Computed values

## 1T-titanium diselenide, at 2 GPa
GGA-PBEsol results
remark: doubtful: it includes the strain energy of another functional's geometry
H − H(P42/nmc): -349.4 meV per atom

## monoclinic zirconia, at 7.5 GPa
MACE-MPA-0 (machine-learned potential) results
H − H(P42/nmc): -16.10 meV per atom